First-principles data

| crystal | system | method | remark | Ga 2p3/2 core ionization energy (relative to the vacuum level of the surface with no adsorbate, calibrated using one experimental peak) [eV] |
|---|---|---|---|---|
| pristine (010) facet of β-phase Ga₂O₃ | surface Ga atom (bonded to 5 O; 1.7 Å below the adsorbate-free surface's top heavy atom) beside intact adsorbed HfCl4, areal coverage of 0.73 per square nanometer | r2SCAN ΔSCF on r2SCAN+rVV10 geometries | its lab check passed, but had no case like this; the surface is metastable, as it has a lower form; its calibration, in a metal, may not carry over; at best metastable, as a reacted form is lower; a bond of the surface opens | 1123.50 |